Calculated properties

* Mg2V2O7(021) surface (C2/m, #12): r²SCAN (remark: perhaps lowered by a distortion) surface energy per unit area 0.68 J m-2